[r2SCAN on r2SCAN+rVV10 geometries] Si(100)-(2×1), with one H on each dimer atom, C atom (in C7H7O; bonded to H and 2 C; one of 5 alike) of reacted benzaldehyde (turned into C7H7O (with H from the slab, on Si)), coverage 0.85 per nm² (remark: other products may be lower): Q_Bader of C (ground state) = -0.07 e, Q_Bader of C (final state, incl. core-hole charge) = -1.27 e, adsorbate Bader electron gain in the core-hole state (overstates charge transfer) = 0.10, spread of the C 1s initial-state shifts across like atoms (highest minus lowest) = 0.08 eV
[r2SCAN on r2SCAN+rVV10 geometries] dried amorphous SiO2 substrate with exposed, strained silicon sites and 1.4 × 10¹⁴ free OH groups per cm², C atom (in C5H9O2; bonded to 3 H and C; one of 3 alike) of reacted tBuCOOH (split into C5H9O2 (on Si) and H (on O)), 0.69 nm⁻² coverage (remark: one small patch, and a learned potential made the glass; the surface is metastable, as it has a lower form; other products may be lower): Q_Bader of C (ground state) = 0.02 e, Q_Bader of C (final state, incl. core-hole charge) = -1.07 e, adsorbate Bader electron gain in the core-hole state (overstates charge transfer) = 0.05, spread of the C 1s initial-state shifts across like atoms (highest minus lowest) = 0.26 eV
[r2SCAN on r2SCAN+rVV10 geometries] bare TiN(100), C atom (in C2H6N; bonded to 3 H and N; one of 2 alike) of the adsorbed product of the step HfCp(NMe2)3 → Hf(C5H5)(NMe2)2* + NMe2*, coverage 0.86 per nm² (remark: the program warned about the relaxation's electronic state; the product may have lower forms): Q_Bader of C (ground state) = 0.35 e
[r2SCAN on r2SCAN+rVV10 geometries] Ru(0001) with a quarter monolayer of atomic oxygen adsorbed at hcp hollows in a (2×2) arrangement, C atom (in C7H9; bonded to 3 H and C) of the adsorbed product of the step Ru(EtCp)2 → Ru(EtCp)* + EtCp*, 0.99 nm⁻² coverage (remark: the product may have lower forms): Q_Bader of C (ground state) = 0.02 e
[r²SCAN] 4H-silicon carbide, (O_i + C_Si) complex, 4H phase, q = 0, Si and C lattice sites with 4 Si–C distances of 1.88–1.89 Å and 4 C–Si distances of 1.88–1.90 Å, respectively: C Bader charge (one atom, 0.8 Å from the defect center) = -0.75 e, C Bader charge (one atom, 1.2 Å from the defect center) = 0.08 e, C Bader charge (one atom, 2.0 Å from the defect center) = -2.00 e, Si Bader charge (one atom, 2.3 Å from the defect center) = 2.78 e, C Bader charge (one atom, 2.3 Å from the defect center) = -2.02 e, Si Bader charge (one atom, 2.5 Å from the defect center) = 2.85 e
[r2SCAN on r2SCAN+rVV10 geometries] bare amorphous InGaZnO4, C atom (in C4H10Ga; bonded to 2 H, C and Ga; C-C 1.53 Å, C-Ga 1.96 Å) of reacted GaEt3 (split into C4H10Ga (on O) and C2H5 (on Ga)), coverage 0.86 per nm² (remark: one small patch, and a learned potential made the glass; other products may be lower): Q_Bader of C (ground state) = -0.36 e, Q_Bader of C (final state, incl. core-hole charge) = -1.20 e, adsorbate Bader electron gain in the core-hole state (overstates charge transfer) = 0.19
[r2SCAN on r2SCAN+rVV10 geometries] pristine C54 TiSi2(001), C atom (bonded to H and 2 C; one of 4 alike) of intact adsorbed RuCp2, 0.64 nm⁻² coverage (remark: the thin slab distorts; the surface is metastable, as it has a lower form; partly dissociated, with a bond stretched by over 18%; a charge-transfer final state, so the main line may lie higher): Q_Bader of C (final state, incl. core-hole charge) = -1.24 e, adsorbate Bader electron gain in the core-hole state (overstates charge transfer) = 0.73
[r2SCAN on r2SCAN+rVV10 geometries] HfO2 (amorphous, 6.7 surface OH per nm²), C atom (bonded to N and 2 C; one of 2 alike) of intact adsorbed benzotriazole, 0.84 nm⁻² coverage (remark: one small patch, and a learned potential made the glass): Q_Bader of C (ground state) = 0.51 e, Q_Bader of C (final state, incl. core-hole charge) = -0.83 e, adsorbate Bader electron gain in the core-hole state (overstates charge transfer) = 0.14, spread of the C 1s initial-state shifts across like atoms (highest minus lowest) = 0.34 eV
[r2SCAN on r2SCAN+rVV10 geometries] bare NiAl(110) surface, C atom (in C4F4; bonded to F and C, and to Ni and Al of the surface) of reacted hexafluorobutadiene (split into 2 × F (on Al) and C4F4 (on Al and Ni)), 1.08 nm⁻² coverage (remark: other products may be lower): Q_Bader of C (ground state) = 0.24 e, Q_Bader of C (final state, incl. core-hole charge) = -0.60 e, adsorbate Bader electron gain in the core-hole state (overstates charge transfer) = 0.79
[r2SCAN on r2SCAN+rVV10 geometries] clean W(110), C atom (in C6H15NSi; bonded to H, N and 2 C; one of 2 alike) of reacted SiH3(NiPr2) (split into C6H16NSi (on W) and H (on W)), 0.88 nm⁻² coverage (remark: other products may be lower): Q_Bader of C (ground state) = 0.34 e, Q_Bader of C (final state, incl. core-hole charge) = -0.71 e, adsorbate Bader electron gain in the core-hole state (overstates charge transfer) = 0.61
[r2SCAN on r2SCAN+rVV10 geometries] Mo(110)-(2×1) with 0.5 ML of O in threefold hollow sites, C atom (bonded to 3 H and C) of intact adsorbed EtSH, 0.89 nm⁻² coverage (remark: at best metastable, as a reacted form is lower): Q_Bader of C (ground state) = 0.06 e
[r2SCAN on r2SCAN+rVV10 geometries] GaAs(110), with one OH on each top Ga and one H on each top As, C atom (in C3H9Si; bonded to 3 H and Si; one of 3 alike) of the adsorbed product of the step O-H* + SiMe3(NMe2) → O-SiMe3* + HNMe2, coverage 0.74 per nm² (remark: the surface is metastable, as it has a lower form; the product may have lower forms): Q_Bader of C (ground state) = -0.79 e, Q_Bader of C (final state, incl. core-hole charge) = -1.41 e, adsorbate Bader electron gain in the core-hole state (overstates charge transfer) = 0.09, spread of the C 1s initial-state shifts across like atoms (highest minus lowest) = 0.29 eV
[r2SCAN on r2SCAN+rVV10 geometries] bare RuAl(110), C atom (bonded to 3 H and C; one of 4 alike) of intact adsorbed SiH3(NiPr2), coverage 1.00 per nm² (remark: at best metastable, as a reacted form is lower): Q_Bader of C (ground state) = -0.02 e, spread of the C 1s initial-state shifts across like atoms (highest minus lowest) = 0.37 eV
[r2SCAN on r2SCAN+rVV10 geometries] amorphous Al2O3 with 7.2 F atoms/nm², C atom (in C2H6Al; bonded to 3 H and Al; one of 2 alike) of reacted AlMe3 (split into C2H6Al (on F) and CH3 (on Al)), 0.90 nm⁻² coverage (remark: one small patch, and a learned potential made the glass; the surface is metastable, as it has a lower form; other products may be lower): Q_Bader of C (ground state) = -0.76 e, Q_Bader of C (final state, incl. core-hole charge) = -1.40 e, adsorbate Bader electron gain in the core-hole state (overstates charge transfer) = 0.08
[r2SCAN on r2SCAN+rVV10 geometries] clean Ir(111), C atom (bonded to H, N and C, and to Ir of the surface; one of 2 alike) of intact adsorbed pyridine, 0.98 nm⁻² coverage: Q_Bader of C (ground state) = 0.33 e, Q_Bader of C (final state, incl. core-hole charge) = -0.78 e, adsorbate Bader electron gain in the core-hole state (overstates charge transfer) = 0.86
[r2SCAN on r2SCAN+rVV10 geometries] AlN(0001), with NH2 on three in four of the top Al atoms and NH3 on the rest, C atom (in C2H3O2, which has no bond to the surface; bonded to 3 H and C) of reacted acetic acid (split into C2H3O2 (with no bond to the surface) and H (on N)), coverage 1.00 per nm² (remark: the slab has an unscreened polarization field; other products may be lower): Q_Bader of C (ground state) = 0.00 e, Q_Bader of C (final state, incl. core-hole charge) = -1.10 e, adsorbate Bader electron gain in the core-hole state (overstates charge transfer) = 0.09
[r2SCAN on r2SCAN+rVV10 geometries] clean Cu(111), C atom (bonded to H and 2 N; C-N 1.32 to 1.34 Å) of intact adsorbed 1,2,4-triazole, 1.14 nm⁻² coverage: Q_Bader of C (ground state) = 1.12 e